compound	symmetry	system	theory	remark	result
SrPtAuZn	#160	-	DFT (PBEsol)	-	energy of formation -0.59 eV/atom
PtAu2Cu	#65	-	MS-PBEl	-	density of states within about 0.2 eV of the Fermi level 0.338 states/eV per atom; mean Fermi velocity 7.698 10⁵ m/s
PtNO2F6	#65	-	DFT (PBEsol)	-	calculated band gap 0.00 eV
Ta2CoRu5	#139	under 3 GPa	HSE06 hybrid DFT	without LO-TO splitting	top optical phonon 259 cm-1